{"compound": "Tl4O3", "space_group": "P21/m", "method": "r2SCAN+rVV10", "largest phonon frequency in the Brillouin zone [cm-1]": 429, "ωLO,max at Γ [cm-1]": 429}
{"compound": "rhombohedral In₃Se₄", "space_group": "R3̄m, no. 166", "method": "r2SCAN+rVV10", "largest phonon frequency in the Brillouin zone [cm-1]": 202, "phonon band center [cm-1]": 119, "first-moment Debye temperature [K]": 229, "largest gap in the phonon spectrum [cm-1]": 6, "vibrational zero-point energy [meV atom⁻¹]": 22.2, "constant-volume specific heat (Cv, 298 K) [kJ/(kg K)]": 0.256}
{"compound": "TlVO3", "space_group": "Pbcm", "method": "r2SCAN meta-GGA", "largest phonon frequency in the Brillouin zone [cm-1]": 982, "ωLO,max at Γ [cm-1]": 982, "phonon band center [cm-1]": 326, "first-moment Debye temperature [K]": 625, "largest gap in the phonon spectrum [cm-1]": 152, "vibrational zero-point energy [meV atom⁻¹]": 60.6}
{"compound": "InGeSbO6", "space_group": "P42nm", "method": "r2SCAN meta-GGA", "largest phonon frequency in the Brillouin zone [cm-1]": 808, "phonon band center [cm-1]": 398, "first-moment Debye temperature [K]": 764, "largest gap in the phonon spectrum [cm-1]": 27, "vibrational zero-point energy [meV atom⁻¹]": 74.1, "constant-volume specific heat (Cv, 298 K) [kJ/(kg K)]": 0.402}
{"compound": "RbBe2(BO3)F2", "space_group": "R32", "method": "r2SCAN meta-GGA", "largest phonon frequency in the Brillouin zone [cm-1]": 1414, "ωLO,max at Γ [cm-1]": 1397, "phonon band center [cm-1]": 521, "first-moment Debye temperature [K]": 1000, "largest gap in the phonon spectrum [cm-1]": 238, "vibrational zero-point energy [meV atom⁻¹]": 97.0}
{"compound": "MnGeON", "space_group": "P4/nmm", "method": "r2SCAN+rVV10", "remark": "has imaginary modes; may be too low, without LO-TO splitting", "largest phonon frequency in the Brillouin zone [cm-1]": 645}
{"compound": "trigonal tricalcium dibismuthide", "space_group": "P3̄m1, no. 164", "method": "r2SCAN+rVV10", "largest phonon frequency in the Brillouin zone [cm-1]": 223, "ωLO,max at Γ [cm-1]": 196, "phonon band center [cm-1]": 117, "first-moment Debye temperature [K]": 224, "largest gap in the phonon spectrum [cm-1]": 17, "vibrational zero-point energy [meV atom⁻¹]": 21.7}
{"compound": "Li3AlMo2O6(AsO4)2", "space_group": "P-1", "method": "r2SCAN meta-GGA", "largest phonon frequency in the Brillouin zone [cm-1]": 1001, "ωLO,max at Γ [cm-1]": 1000, "phonon band center [cm-1]": 415, "first-moment Debye temperature [K]": 795, "largest gap in the phonon spectrum [cm-1]": 97, "vibrational zero-point energy [meV atom⁻¹]": 77.1}
{"compound": "triclinic SrCo₂SbF₈", "space_group": "P1̄, no. 2", "method": "r2SCAN+U", "remark": "has imaginary modes; may be too low, without LO-TO splitting", "largest phonon frequency in the Brillouin zone [cm-1]": 418}
{"compound": "orthorhombic lithium zinc fluorosulphate", "space_group": "Pnma, no. 62", "method": "r2SCAN meta-GGA", "largest phonon frequency in the Brillouin zone [cm-1]": 1248, "ωLO,max at Γ [cm-1]": 1248, "phonon band center [cm-1]": 443, "first-moment Debye temperature [K]": 849, "largest gap in the phonon spectrum [cm-1]": 353, "vibrational zero-point energy [meV atom⁻¹]": 82.3}
{"compound": "monoclinic Ba₃Mg₂As₄", "space_group": "C2/m, no. 12", "method": "r2SCAN+rVV10", "remark": "may be too low, without LO-TO splitting", "largest phonon frequency in the Brillouin zone [cm-1]": 289}
{"compound": "triclinic ZnGeF₄", "space_group": "P1̄, no. 2", "method": "r2SCAN+rVV10", "largest phonon frequency in the Brillouin zone [cm-1]": 603, "ωLO,max at Γ [cm-1]": 603, "phonon band center [cm-1]": 245, "first-moment Debye temperature [K]": 470, "largest gap in the phonon spectrum [cm-1]": 0, "vibrational zero-point energy [meV atom⁻¹]": 45.5}
{"compound": "tetragonal HgZnTe₂", "space_group": "I4̄2d, no. 122", "method": "r2SCAN+rVV10", "largest phonon frequency in the Brillouin zone [cm-1]": 196, "ωLO,max at Γ [cm-1]": 196, "phonon band center [cm-1]": 106, "first-moment Debye temperature [K]": 203, "largest gap in the phonon spectrum [cm-1]": 22, "vibrational zero-point energy [meV atom⁻¹]": 19.7}
{"compound": "CoS", "space_group": "C2/m", "method": "r2SCAN+rVV10", "largest phonon frequency in the Brillouin zone [cm-1]": 372, "phonon band center [cm-1]": 236, "first-moment Debye temperature [K]": 452, "largest gap in the phonon spectrum [cm-1]": 12, "vibrational zero-point energy [meV atom⁻¹]": 43.8, "constant-volume specific heat (Cv, 298 K) [kJ/(kg K)]": 0.485}
{"compound": "Ti2Ni2Sn", "space_group": "P42/mnm", "method": "r2SCAN meta-GGA", "largest phonon frequency in the Brillouin zone [cm-1]": 281, "phonon band center [cm-1]": 183, "first-moment Debye temperature [K]": 352, "largest gap in the phonon spectrum [cm-1]": 0, "vibrational zero-point energy [meV atom⁻¹]": 34.1, "constant-volume specific heat (Cv, 298 K) [kJ/(kg K)]": 0.351}
{"compound": "tetragonal CoIn₃", "space_group": "P4₂/mnm, no. 136", "method": "r2SCAN meta-GGA", "largest phonon frequency in the Brillouin zone [cm-1]": 245, "phonon band center [cm-1]": 127, "first-moment Debye temperature [K]": 243, "largest gap in the phonon spectrum [cm-1]": 0, "vibrational zero-point energy [meV atom⁻¹]": 23.6, "constant-volume specific heat (Cv, 298 K) [kJ/(kg K)]": 0.238}
{"compound": "orthorhombic C₈H₂₄Cl₄N₂Pb", "space_group": "Cmc2₁, no. 36", "method": "r2SCAN+rVV10", "largest phonon frequency in the Brillouin zone [cm-1]": 3420, "phonon band center [cm-1]": 1250, "first-moment Debye temperature [K]": 2397, "largest gap in the phonon spectrum [cm-1]": 1342, "vibrational zero-point energy [meV atom⁻¹]": 232.4, "constant-volume specific heat (Cv, 298 K) [kJ/(kg K)]": 0.738}
{"compound": "monoclinic Bi(HSeO₃)(SeO₃)", "space_group": "Cc, no. 9", "method": "r2SCAN+rVV10", "largest phonon frequency in the Brillouin zone [cm-1]": 3185, "ωLO,max at Γ [cm-1]": 3185, "phonon band center [cm-1]": 473, "first-moment Debye temperature [K]": 907, "largest gap in the phonon spectrum [cm-1]": 1863, "vibrational zero-point energy [meV atom⁻¹]": 88.0}
{"compound": "Zr5Sb4", "space_group": "P63/mcm", "method": "r2SCAN meta-GGA", "largest phonon frequency in the Brillouin zone [cm-1]": 252, "phonon band center [cm-1]": 139, "first-moment Debye temperature [K]": 267, "largest gap in the phonon spectrum [cm-1]": 0, "vibrational zero-point energy [meV atom⁻¹]": 25.9, "constant-volume specific heat (Cv, 298 K) [kJ/(kg K)]": 0.228}
{"compound": "hexagonal Sc₃AlN₂", "space_group": "P6₃/mmc, no. 194", "method": "r2SCAN meta-GGA", "largest phonon frequency in the Brillouin zone [cm-1]": 580, "phonon band center [cm-1]": 323, "first-moment Debye temperature [K]": 619, "largest gap in the phonon spectrum [cm-1]": 23, "vibrational zero-point energy [meV atom⁻¹]": 60.1, "constant-volume specific heat (Cv, 298 K) [kJ/(kg K)]": 0.635}
{"compound": "rhombohedral Zn₂Al₃CrO₈", "space_group": "R3̄m, no. 166", "method": "r2SCAN+U", "largest phonon frequency in the Brillouin zone [cm-1]": 800, "ωLO,max at Γ [cm-1]": 789, "phonon band center [cm-1]": 440, "first-moment Debye temperature [K]": 845, "largest gap in the phonon spectrum [cm-1]": 0, "vibrational zero-point energy [meV atom⁻¹]": 81.9}
{"compound": "orthorhombic Sm₂ThS₅", "space_group": "Pnma, no. 62", "method": "r2SCAN meta-GGA", "largest phonon frequency in the Brillouin zone [cm-1]": 351, "ωLO,max at Γ [cm-1]": 351, "phonon band center [cm-1]": 181, "first-moment Debye temperature [K]": 347, "largest gap in the phonon spectrum [cm-1]": 0, "vibrational zero-point energy [meV atom⁻¹]": 33.6}
{"compound": "AgTaO2F2", "space_group": "P21/m", "method": "r2SCAN meta-GGA", "largest phonon frequency in the Brillouin zone [cm-1]": 926, "ωLO,max at Γ [cm-1]": 917, "phonon band center [cm-1]": 290, "first-moment Debye temperature [K]": 556, "largest gap in the phonon spectrum [cm-1]": 57, "vibrational zero-point energy [meV atom⁻¹]": 53.9}
{"compound": "Ba(O2)5", "space_group": "P4/mcc", "method": "r2SCAN+rVV10", "remark": "has imaginary modes; may be too low, without LO-TO splitting", "largest phonon frequency in the Brillouin zone [cm-1]": 1574}